Simulation summary

* iPr-amd adsorbed on Al-terminated Ni2Al3(10-11), iPr-amd: N,N'-diisopropylacetamidinate: rev-vdW-DF2 shortest bond from adsorbate N to surface Al 1.96 Å, longest C-C bond length within the adsorbate 1.53 Å, longest C-N bond length within the adsorbate 1.49 Å